DFT results

| formula | space group | method | result |
|---|---|---|---|
| tetragonal Zr3VRu4 | P4/mmm, No. 123 | r²SCAN | nearest neighbours (V–Ru) 2.68 Å; nearest neighbours (Zr–Ru) 2.79 Å |
| monoclinic K3Er2YS6 | C2/m, No. 12 | r2SCAN+rVV10 | nearest neighbours (Er–S) 2.73 Å; nearest neighbours (Y–S) 2.75 Å; nearest neighbours (K–S) 3.14 Å |
| trigonal RbKTcBr6 | P-31c, No. 163 | r2SCAN+rVV10 | nearest neighbours (Tc–Br) 2.52 Å; nearest neighbours (K–Br) 3.27 Å; nearest neighbours (Rb–Br) 3.37 Å |
| Tl5AuBr8 | I-4 | r2SCAN+rVV10 | nearest neighbours (Au–Br) 2.46 Å; nearest neighbours (Tl–Br) 3.06 Å |
| Cu3Au-type Pt3In | - | r²SCAN | nearest neighbours (Pt–In) 2.84 Å; nearest neighbours (Pt–Pt) 2.84 Å |
| orthorhombic CsLiUS3 | Cmcm, No. 63 | r2SCAN+rVV10 | nearest neighbours (Li–S) 2.40 Å; nearest neighbours (U–S) 2.72 Å; nearest neighbours (Cs–S) 3.53 Å |
| monoclinic Ba2Cu(BO3)2 | C2/m, No. 12 | r²SCAN | nearest neighbours (B–O) 1.36 Å; nearest neighbours (Cu–O) 1.95 Å; nearest neighbours (Ba–O) 2.66 Å |
| tetragonal La2Rh4Ga3Sn | P-4m2, No. 115 | r²SCAN | nearest neighbours (Rh–Ga) 2.48 Å; nearest neighbours (Rh–Sn) 2.60 Å; nearest neighbours (La–Rh) 3.24 Å |